First-principles data

[r²SCAN+rVV10] amorphous-phase Ga2O3, reaction Ga-O + HF → Ga-F + H-O of one molecule with one Ga-O bond, at one 1.84 Å bond picked for a low transition state, with the attacked Ga bonded to 4 O, and the leaving O to 3 Ga at angles of 94° and 118° to the bond, with the molecule beside it, before it reacts (remark: a learned potential made the glass): distance between the attacked Ga and the leaving O = 1.87 Å, separation between the Ga under attack and the incoming molecule's F = 3.17 Å, r(F_mol···H_transferred) = 1.02 Å, distance between the leaving O and the transferred H = 1.40 Å